Calculated properties

* cubic Ta (space group Im$\bar{3}$m), Ta-site Zr impurity at the mixed dislocation (b = 1/2⟨111⟩, character angle 71°), Burgers vector 1/2⟨111⟩, line along ⟨111⟩, glide plane (110), one defect per 8.5 Å of line: PBEsol distance from Zr to its nearest atom (in the bulk) 2.88 Å, Löwdin charge of Zr (in the bulk) -0.04 e
* single Zr atom inserted into an amorphous SiN:H network with 20 at.% H, charge +1, mean over cells' lowest sites: r2SCAN (remark: this method missed its lab check; the glass is a bond-switching model; the guest binds to a flaw of the glass in some cells) distance from Zr to its nearest atom 2.00 Å